First-principles data

1. CuAl [Pm-3m], +1.6% biaxial strain in the (001) plane: EAM (force field) E_strain 9.777 meV per atom, direction-averaged in-plane stress σ_ip (positive for tension) 8.508 GPa
2. wurtzite-stannite MgCu₂SiSe₄, +1.2% axial strain in the [010] direction: r2SCAN meta-GGA E_strain 0.668 meV per atom, uniaxial tensile stress (negative in compression) 0.815 GPa
3. zinc blende aluminium nitride, -1% axial strain in the [110] direction: r2SCAN meta-GGA E_strain 1.134 meV per atom, uniaxial tensile stress (negative in compression) -3.512 GPa
4. cubic SrAlF₆ [Fm3̄m], (001) in-plane biaxial strain of +1.2%: PET-MAD-S 1.6 (machine-learned potential) E_strain 2.198 meV per atom, direction-averaged in-plane stress σ_ip (positive for tension) 1.571 GPa
5. hexagonal SiSn [P6₃mc], (0001) in-plane biaxial strain of -0.5%: MACE-MPA-0 (machine-learned potential) E_strain 0.511 meV per atom, direction-averaged in-plane stress σ_ip (positive for tension) -0.607 GPa
6. rhombohedral BaSrTe₂ [R3̄m], +3% axial strain in the [112̄0] direction: PBEsol+D3 E_strain 3.982 meV per atom, uniaxial tensile stress (negative in compression) 1.146 GPa
7. orthorhombic Sr₄NiPtCu₂P₄ [Imm2], (001) in-plane biaxial strain of +1%: HSE06 hybrid DFT E_strain 1.881 meV per atom, direction-averaged in-plane stress σ_ip (positive for tension) 1.452 GPa
8. weberite-type La₃TaO₇ [Cmcm], +1% axial strain in the [100] direction: r2SCAN+D3(BJ)+SOC E_strain 0.836 meV per atom, uniaxial tensile stress (negative in compression) 1.824 GPa